First-principles data

| crystal | space group | case | method | remark | result |
|---|---|---|---|---|---|
| orthorhombic WMo2ReS8 | Pmm2, orthorhombic | +3% uniaxial strain along [100] | r2SCAN+D3(BJ) | - | DOS near EF (about ±0.4 eV) 0.253 states/eV per atom; strain energy Es 6.386 meV/atom; uniaxial normal stress (compression negative) 3.772 GPa |
| tetragonal ordered Zr0.25Ti0.75O2 | P-4m2, tetragonal | -2.4% biaxial strain in the (110) plane | r2SCAN | - | atomic volume 12 Å^3/atom |
| tetragonal Cs2PbBrI5 | I4mm, tetragonal | - | vdW-DF | doubtful | DOS near EF (about ±0.2 eV) 0.354 states/eV per atom |
| thortveitite (Sc2Si2O7) | - | - | PET-OMAD-S (machine-learned potential) | - | wavenumber of the lowest-lying optical phonon at the Brillouin zone centre (negative if imaginary) 133.9 cm^-1 |